compound, case, method, instantaneous restoring force experienced by W at time 159.25 fs [eV/Å], instantaneous restoring force experienced by W at time 207.25 fs [eV/Å], instantaneous restoring force experienced by W at time 261.25 fs [eV/Å]
initially clean W(110) surface with O at a coverage of 1.2 × 10¹⁴ cm⁻², "recoil ejection of W from the surface, kick along the outward normal to the W atom, which has 10 W-W and 1 W-O bonds to the surface and lies 1.16 Å below the highest atom, 0.85 nm² cell at 0 K, one trajectory after a recoil of 11.45 eV", r2SCAN molecular dynamics, 1.16, 0.49, 0.22